Calculations on the point defect Fe(Si) in α-quartz SiO2 (charge -2, spin 2, about C2 symmetry, nucleus: O with 2 Si at 1.60 to 1.61 Å, 3.54 Å from the atom with the most spin, mean of 2 alike) with r2SCAN on HSE06 geometries (remark: in a test radical the isotropic part was over 25% off the all-electron value) yield an isotropic ¹⁷O hyperfine coupling a of -0.04 MHz and an axial ¹⁷O hyperfine coupling b (A∥ = a + 2b) of -0.24 MHz.
With ωB97M-V//ωB97X-D3(BJ), we obtain for the gas-phase dissociative ionization e⁻ + SiMeCl2 → SiMeCl + Cl⁺ + 2 e⁻ (remark: not checked against measurements) a thermochemical threshold energy at 0 K of 16.23 eV.
With HSE06 (partly with r2SCAN force constants) + T-matrix and Boltzmann transport, we obtain for the point defect Mn(Si) in 4H-SiC (4H polytype, quasi-cubic (k) Si site, charge +1, 2 unpaired electrons, no free-carrier scattering, 1e20 defects/cm³, 300 K, relaxation-time approximation) (remark: the same calculation in r2SCAN missed its lab check on dopants that give free carriers; the defect's scattering is probably a little low; leaves out scattering by the defect's spin or reorientation; from a small supercell, whose images affect the defect strongly) a phonon frequency (below which 50% of the heat is carried) of 3.2 THz and a phonon mean free path (below which 50% of the heat is carried) of 1300 nm.
With scalar-relativistic r2SCAN, we obtain for an isolated pair of neutral Sr and I atoms (lowest electronic state found, the interaction energy over the bare nuclei's repulsion) (remark: not checked against measurements) a screening function (1.4 Å apart) of 0.00302, a screening function (1.5 Å apart) of 0.00232, a screening function (1.6 Å apart) of 0.00177, a screening function (1.8 Å apart) of 0.000943, a screening function (2 Å apart) of 0.000412 and a screening function (2.2 Å apart) of 7.46e-05.
With scalar-relativistic MP2, we obtain for an isolated neutral Kr–Bi atom pair (lowest state found, E(AB) − E(A) − E(B)) (remark: not checked against measurements; lacks spin-orbit coupling, which matters here) an interaction energy (1.8 Å apart) of 15.27 eV, an interaction energy (2 Å apart) of 7.974 eV, an interaction energy (2.2 Å apart) of 4.434 eV, an interaction energy (2.4 Å apart) of 2.758 eV, an interaction energy (2.6 Å apart) of 1.852 eV and an interaction energy (2.8 Å apart) of 1.033 eV.
Calculations on an adsorbed N monomer on clean W2N(001) in the tetragonal β-Mo2N-type phase with rev-vdW-DF2 (remark: the adatom is metastable, as it's lower once it enters or rearranges the surface; the surface is metastable, as it has a lower form) yield a distance to the nearest W atom (at its lowest site) of 1.99 Å, a height above the clean surface's outermost atom (at its lowest site) of 0.76 Å, a Bader charge (at its lowest site) of -1.24 e and a magnitude of its Hirshfeld spin moment (at its lowest site) of 0.00 μB.
With r2SCAN+rVV10//rev-vdW-DF2, we obtain for the conversion of W(C6H6)2(g) + Si2H6(g) into WSi2(s) + 6 C2H2(g) + 3 H2(g) (remark: this method missed its lab check, putting depositions too far uphill) an electronic reaction energy of 10.84 eV, a reaction free energy with each gas at 1 bar (200 °C) of 5.11 eV, a reaction free energy with each gas at 1 bar (300 °C) of 4.04 eV and a reaction free energy with each gas at 1 bar (400 °C) of 2.97 eV.
With HSE06 at r2SCAN's lattice, we obtain for the point defect B(Ga) in hexagonal GaN (charge 0, C3v symmetry, local vibrational mode: the highest of 4, 2-fold degenerate) (remark: may lie within the host's longitudinal optical band) a harmonic wavenumber of 776 cm-1.
Calculations on a Ga atom (bonded to 4 O at 1.82 to 1.88 Å) in In-Ga-Zn oxide (amorphous, 4:2:3 metal atomic ratio) (undefected host, quenched structure no. 3) with LAK on r2SCAN geometries (remark: such values missed their lab check; a learned potential made the glass) yield a quadrupole coupling C_Q of ⁷¹Ga of 14.4 MHz.
Calculations on the (V(N) + Al(Si)) complex in β-Si3N4 (charge -1, spin 1/2, on the N site with 3 Si at a mean 1.73 Å, about Cs symmetry, nucleus: Si with 3 N at 1.75 to 1.76 Å, 3.02 Å from the atom with the most spin) with hybrid DFT (HSE06) (remark: the isotropic part lacks core polarization) yield an isotropic ²⁹Si hyperfine coupling a of -571 MHz and an axial ²⁹Si hyperfine coupling b (A∥ = a + 2b) of -31.1 MHz.
Calculations on the reaction Hf(NMe2)4 → C8H23HfN4* + H* (by C-H scission; Hf(NMe2)4 = tetrakis(dimethylamido)hafnium) at a full inhibitor layer of methanesulfonic acid (bound by MeSO3H → CH3SO3* + ½ H2; 5.4 per nm²) on bare Cu(111) (1.48 nm² cell, gas at 10 Pa) with transition-state theory on r2SCAN+rVV10 (remark: not checked against measurements; an inhibitor lifts off the surface, over an unknown barrier; an unconfirmed saddle; includes a rearrangement of the surface; the inhibitors move aside, over an unknown barrier; the reference layer relaxed to a lower form; with estimated vibrations) yield a Arrhenius activation energy of the reaction from the adsorbed state (250 °C) of 1.08 eV, a log10 of the prefactor of the reaction from the adsorbed state in s⁻¹ (250 °C) of 9.9, a log10 of the rate constant of the reaction from the adsorbed state in s⁻¹ (250 °C) of -0.5, a log10 of the reverse rate constant in s⁻¹ (250 °C) of -4.4 and a log10 of the reaction probability per collision (250 °C) of -14.6.
Calculations on BH2OC(CH3)(CHC(CH3)(O))* → BHOC(CH3)(CHC(CH3)(O))* + H* on Mo(110) with harmonic transition-state theory on RPBE//rev-vdW-DF2 yield a log10 of the forward rate constant in s⁻¹ (200 °C) of 13.0, a log10 of the forward rate constant in s⁻¹ (300 °C) of 13.1, a log10 of the forward rate constant in s⁻¹ (400 °C) of 13.1, a log10 of the backward rate constant in s⁻¹ (300 °C, per site at unit coverages) of 9.0 and a log10 of the reaction probability per collision from the gas (300 °C) of 0.0.
Calculations on interstitial hydrogen in amorphous indium gallium zinc oxide (In:Ga:Zn = 3:1:1) (N = 168 atoms, sample 1) with DD-PBE0 + transition-state theory with r2SCAN prefactors (remark: a learned potential made the glass; the activation energy is too high, to judge by measurements) yield an activation energy of the defect's diffusivity (charge +1, 100 to 400 °C) of 1.24 eV and a log10 of the diffusivity's Arrhenius prefactor in cm²/s (charge +1, 100 to 400 °C) of -1.4.
Calculations on the CH3C(CH2)O* + O* → CH2C(CH2)O* + OH* step on the (10-15) surface of Ru with rev-vdW-DF2 (remark: the barrier may be too low, as DFT didn't follow the whole path) yield a C-H distance in the transition state (breaking bond) of 1.54 Å, a H-O distance in the transition state (forming bond) of 1.15 Å, a magnitude of the transition state's imaginary frequency (rigid slab) of 1014 cm-1, a net Bader charge on the adsorbate in the transition state of -1.20 e and a zero-point correction to the forward barrier of -0.16 eV.
Calculations on I⁺ fragment ion production via e⁻ + ReI2 → ReI + I⁺ + 2e⁻ in the gas phase with B2GP-PLYP-D3(BJ)//ωB97X-D3(BJ) (remark: not checked against measurements; includes a large, rough spin-orbit shift; a ground state's spin is unsure) yield a thermochemical threshold energy at 0 K of 13.82 eV.
With r2SCAN on HSE06 geometries, we obtain for the point defect La(Hf) in monoclinic HfO2 (space group No. 14) (charge 0, spin 1/2, about C1 symmetry, nucleus: Hf with 7 O at 2.03 to 2.22 Å, 3.12 Å from the atom with the most spin) a net spin on the atom (in its Voronoi cell) of -0.004 electrons.
Calculations on the transition state of the gas-phase reaction Si(CH3)3(NHSi(CH3)3) + Si(OH)(NH2)3 → Si(CH3)3(OSi(NH2)3) + Si(CH3)3(NH2) (singlet path; second reactant: a molecular model of a silanol on nitride; surface modeled: silicon nitride) with ωB97X-D3(BJ) yield a Si-N distance (breaking bond) of 1.88 Å, a Si-N Mayer bond order (breaking bond) of 0.79, a H-O distance (breaking bond) of 1.50 Å, a H-O Mayer bond order (breaking bond) of 0.18, a Si-O distance (forming bond) of 2.26 Å and a Si-O Mayer bond order (forming bond) of 0.35.
Calculations on the (Si(In) + N(O)) complex in bixbyite In2O3 (charge +3, spin 1/2, on the In site with 6 O at a mean 2.19 Å, about C1 symmetry, nucleus: N with 1 O at 1.36 Å and 1 Si at 1.79 Å, part of the defect and with the most spin) with hybrid DFT (HSE06) yield a net p spin on the atom (in its PAW sphere) of 0.479 electrons.
With DFT (r2SCAN), we obtain for a Zn atom (bonded to 3 O; 3.40 Å from the defect) at interstitial H (charge -1; as a hydroxyl; nearest metals Zn at 2.4 Å, In at 2.7 Å, Ga at 3.0 Å, Zn at 3.4 Å and Zn at 4.0 Å) in a-InGaZnO4 at a low density of 4.75 g/cm³ (remark: such values missed their lab check; a learned potential made the glass; metals trap two of the electrons, and in HSE06 such forms are almost never as stable as charge +1; includes a lasting rearrangement of the glass) a quadrupole coupling C_Q of ⁶⁷Zn of 46.1 MHz and a field-gradient asymmetry η of 0.40.
Calculations on an O atom (bonded to 2 In and 2 Zn at 1.91 to 2.30 Å) in In-Ga-Zn oxide (amorphous, 1:1:2 metal atomic ratio) (undefected host, quenched structure no. 6) with r2SCAN with semicore states (remark: such values missed their lab check; a learned potential made the glass) yield a quadrupole coupling C_Q of ¹⁷O of -1.95 MHz.
Calculations on the reaction SiH3N(CH3)2* → SiH2N(CH3)2* + H* on Co/Si-terminated CoSi(100) precovered with 1.3 iPr-amd per nm² (1.56 nm² cell, iPr-amd: N,N'-diisopropylacetamidinate) with rev-vdW-DF2 yield a Si-H distance in the transition state (breaking bond) of 2.22 Å, a magnitude of the transition state's imaginary frequency (rigid slab) of 442 cm-1, a net Bader charge on the adsorbate in the transition state of -0.26 e and a zero-point correction to the forward barrier of -0.06 eV.
Calculations on a Hf atom (in C6H18HfN3; bonded to 3 N, and to 3 O of the surface) of the adsorbed product of the step Hf(NMe2)4 → Hf(NMe2)3* + NMe2* on clean monoclinic ZrO2(-111) surface (at a coverage of 0.75/nm²) with HSE06 ΔSCF on r2SCAN+rVV10 geometries (remark: its lab check passed, but had no case like this; its calibration, in a metal, may not carry over; the product may have lower forms; less sure for a transition metal in a compound) yield a core-level Hf 4f7/2 binding energy (from the vacuum level of the adsorbate-free surface, calibrated to one measured line) of 20.90 eV.
With DFT (PBEsol), we obtain for the planar fault with fault vector ≈ [0.57 -0.57 0.57] obtained by relaxing the 1/2[1 -1 1](1 2 1) APB in CsCl-type ScAl (remark: not checked against measurements; it slid to another displacement vector as it relaxed) an antiphase boundary energy of 0.486 J/m².
With ωB97M-V//ωB97X-D3(BJ), we obtain for the dissociation of YCl3 into YCl2 and Cl in the gas phase (remark: not checked against measurements) a bond dissociation energy at 0 K of 5.35 eV.